Calculated properties

DFT (r2SCAN) predicts that monoclinic LiNiUS3 in P21/m, no. 11 has a Ni 3d electron count per atom (filled states) of 8.7, an EF-referenced center of mass of the occupied Ni 3d partial DOS of -2.01 eV, a U 6d electron count per atom (filled states) of 2.4, a U 5f electron count per atom (filled states) of 2.9, an EF-referenced center of mass of the occupied U 5f partial DOS of -0.93 eV and a S 3p electron count per atom (filled states) of 4.6.

DFT (r2SCAN) predicts that orthorhombic NbMo2Si6 in C222, no. 21 has a G of 164 GPa, a Young modulus of 390 GPa, a ν of 0.19, a mass density of 6.11 g/cm3, a bulk modulus under hydrostatic loading of 207 GPa and an AU of 0.03.

hybrid DFT (HSE06) predicts that hexagonal YCuSn in P63mc, no. 186 has a calculated fundamental gap including spin–orbit effects of 0.00 eV.

r²SCAN+rVV10 predicts that monoclinic Na3Nd2TmTe6 in C2/m, no. 12 has a mean Bader charge on sodium atoms of 0.86 e, a mean Bader charge on neodymium atoms of 1.77 e, a mean Bader charge on thulium atoms of 1.81 e and a mean Bader charge on tellurium atoms of -1.32 e.

DFT (r2SCAN) predicts that monoclinic Li2YInS4 in P2/m, no. 10 has an Y 4d electron count per atom (filled states) of 1.8, an In 5s electron count per atom (filled states) of 0.9, a normalized first moment of the occupied In 5s projected density of states about the VBM of -5.73 eV, an In 5p electron count per atom (filled states) of 1.5, a S 3p electron count per atom (filled states) of 4.9 and a normalized first moment of the occupied S 3p projected density of states about the VBM of -1.69 eV.

DFT (r2SCAN) predicts that orthorhombic silicon dioxide in Cmcm, no. 63 has a bulk modulus K of 126 GPa. Measurements on SiO2 (amorphous) find a bulk modulus of 36 GPa (293 K, vitreous silica aged at 1000 C).

DFT (r2SCAN) predicts that monoclinic Y2RhGe in P21/m, no. 11 has a spectral position of the reflectivity minimum of 440 nm and a reflectivity at the dip of 40 %.

DFT (r2SCAN) predicts that monoclinic K2CaAs2O7 in P21/c, no. 14 has an energy separation between the two highest valence bands of 0.00 eV.